crystal	symmetry	functional	formation energy [eV/atom]
Na2PbGe2Te4	C2/m, No. 12	SevenNet-0 (machine-learned potential)	-0.4